Formula & Space group & System & Theory & Remark & Result \\
\hline
tetragonal SnMoO4 & I41md & - & DFT-r2SCAN & not the ground state & average DOS within approximately ±0.4 eV of the Fermi level 0.159 states/eV per atom; spin polarization near the Fermi level 97.81 %; largest atomic spin magnetic moment 1.753 μ_B \\
tetragonal Sc2ZrIn & I4/mmm & - & MACE-MPA-0 (machine-learned potential) & - & V/N 22.7 A^3/atom \\
tetragonal V3B2 & P4/mbm & cobalt incorporated on the vanadium sublattice (12-fold site), 1 in 18 & DFT-r2SCAN & - & lattice constant a 5.683 Å; c lattice constant 3.002 Å; mean dopant-site bond length (CN = 12) 2.480 Å; relative change in volume per atom -0.782 % \\
tetragonal YRh2Zn4 & P42/mnm & - & DFT-r2SCAN & - & V/N 16.2 A^3/atom \\
orthorhombic Na4TlI5 & Immm & (010)-oriented surface, 6.6 Å film & DFT-PBEsol & - & VBM depth below vacuum 5.67 eV \\
monoclinic Sc8As4S3 & C2/m & neutral scandium vacancy (next to 2 As and 3 S), 30-atom cell, from the pure elements & DFT-r2SCAN & - & ΔE_f 2.20 eV \\
trigonal In5GaSe3S3 & P3m1 & - & rVV10 & - & VRH shear modulus G 15.56 GPa; VRH-averaged elastic modulus E 39.85 GPa; elastic constant C11 69.71 GPa; elastic constant C12 22.88 GPa; elastic constant C13 15.37 GPa \\
orthorhombic La3YBi4 & Cmmm & - & PET-OMat-S (machine-learned potential) & - & VRH shear modulus G 22.85 GPa; VRH-averaged elastic modulus E 59.06 GPa; maximum zone-centre phonon frequency ω_max of the modelled cell 137.9 cm-1; Poisson's ratio from the Hill-averaged bulk and shear moduli 0.292; aggregate compressional wave velocity V_P 3.158 km/s; v_t (polycrystal) 1.711 km/s \\
tetragonal Sc3CoAu2 & P4/mmm & - & PBEsol+DMFT & - & largest screened d-shell local moment in the paramagnetic phase 0.327 μ_B; maximum short-time (τ = 0) d-shell moment 1.458 μ_B \\
tetragonal Ca2Ag4ZnGa3 & P-4m2 & neutral calcium vacancy, 30-atom cell, from the pure elements & DFT-HSE06 & doubtful: it includes the strain energy of another functional's geometry & ΔE_f 2.94 eV \\
Ag3Ga2AlSe6 & I-4 & - & PET-OMat-S+D3(BJ) (machine-learned potential) & - & VRH shear modulus G 12.97 GPa; VRH-averaged elastic modulus E 36.18 GPa; elastic constant C11 73.78 GPa; elastic constant C12 52.60 GPa; elastic constant C13 50.83 GPa; elastic constant C33 61.79 GPa \\
tantalum(IV) telluride (TaTe2) & - & bismuth incorporated on the tantalum sublattice in a sheet, 1 in 12 & mBEEF & doubtful: it includes the strain energy of another functional's geometry & substitutional energy 1.47 eV \\